First-principles data

Calculations on gaseous AlH2(SiH3) (name: dihydrido(silyl)aluminium) with ωB97M-V without VV10//ωB97X-D3(BJ) yield a dipole moment of 0.26 D.
With scalar-relativistic r²SCAN, we obtain for the Na + Sr system (two neutral atoms in free space) (lowest-energy state found, μ > 0 for Sr(δ+) polarity) a dipole moment (0.2 Å apart) of 0.04 D, a dipole moment (0.25 Å apart) of 0.44 D, a dipole moment (0.3 Å apart) of 2.76 D, a dipole moment (0.35 Å apart) of 3.18 D, a dipole moment (0.4 Å apart) of 3.49 D and a dipole moment (0.45 Å apart) of 3.58 D.
Calculations on gaseous Cu(nacnac)(NMe3) (nacnac: N,N'-dimethyl-2,4-pentanediiminato) with PBE0-D3(BJ) yield a dipole moment of 3.87 D, a HOMO energy of -4.51 eV, a calculated HOMO-LUMO gap of 4.16 eV, a zero-point energy of 829.6 kJ/mol, a standard entropy at 298 K of 568 J/(mol K) and a harmonic wavenumber of the strongest infrared band of 2985 cm-1.
With PBE0-D3(BJ), we obtain for gaseous Rh(EtCp)(CO)2 a dipole moment of 3.12 D, a HOMO energy of -5.94 eV, a calculated HOMO-LUMO gap of 4.93 eV, a zero-point energy of 414.0 kJ/mol and a standard entropy at 298 K of 464 J/(mol K).
Calculations on gaseous Al(N(CH3)2)(C2H5)2 with PBE0-D3(BJ) yield a dipole moment of 0.25 D, a HOMO energy of -6.14 eV, a calculated HOMO-LUMO gap of 5.81 eV, a zero-point energy of 555.7 kJ/mol and a standard entropy at 298 K of 465 J/(mol K).
Calculations on gaseous Rh2(C14H18)(CO)4 (C14H18 has SMILES CC1=C(C)C2=C(C)C(C)=C(C)C2=C1C) (from the crystal with space group P21/c, 4 formula units per primitive cell) with rev-vdW-DF2 yield a dipole moment of 7.27 D, a mean Rh-C bond length of 2.200 Å and a mean bridged Rh-Rh distance of 2.943 Å.
Calculations on gaseous ReF4 with PBE0-D3(BJ) yield a dipole moment of 0.01 D, a HOMO energy of -8.57 eV, a calculated HOMO-LUMO gap of 3.92 eV, a zero-point energy of 22.6 kJ/mol, a standard entropy at 298 K of 336 J/(mol K) and a harmonic wavenumber of the strongest infrared band of 694 cm-1.
Calculations on the He + Bi system (two neutral atoms in free space) (lowest-energy state found, μ > 0 for Bi(δ+) polarity) with scalar-relativistic r²SCAN yield a dipole moment (0.1 Å apart) of -0.09 D, a dipole moment (0.125 Å apart) of -0.07 D, a dipole moment (0.15 Å apart) of -0.08 D, a dipole moment (0.2 Å apart) of -0.14 D, a dipole moment (0.25 Å apart) of -0.26 D and a dipole moment (0.3 Å apart) of -0.36 D.
With PBE0-D3(BJ), we obtain for gaseous Hf(SiH3)(NMe2)3 a dipole moment of 3.90 D, a HOMO energy of -6.31 eV, a calculated HOMO-LUMO gap of 5.91 eV, a zero-point energy of 703.4 kJ/mol, a standard entropy at 298 K of 586 J/(mol K) and a harmonic wavenumber of the strongest infrared band of 2135 cm-1.
Calculations on gaseous Cu(thd)2 (thd: 2,2,6,6-tetramethyl-3,5-heptanedionato) with PBE0-D3(BJ) yield a dipole moment of 0.01 D, a HOMO energy of -6.34 eV, a calculated HOMO-LUMO gap of 4.81 eV, a zero-point energy of 1485.2 kJ/mol, a standard entropy at 298 K of 818 J/(mol K) and a harmonic wavenumber of the strongest infrared band of 1631 cm-1.
Calculations on gaseous InH3(SMe2) with PBE0-D3(BJ) yield a dipole moment of 4.12 D, a HOMO energy of -7.43 eV, a calculated HOMO-LUMO gap of 6.97 eV, a zero-point energy of 249.4 kJ/mol, a standard entropy at 298 K of 384 J/(mol K) and a harmonic wavenumber of the strongest infrared band of 1780 cm-1.
Calculations on gaseous BiCl2(SMe) with PBE0-D3(BJ) yield a dipole moment of 2.20 D, a HOMO energy of -7.30 eV, a calculated HOMO-LUMO gap of 5.13 eV, a zero-point energy of 107.9 kJ/mol, a standard entropy at 298 K of 399 J/(mol K) and a harmonic wavenumber of the strongest infrared band of 317 cm-1.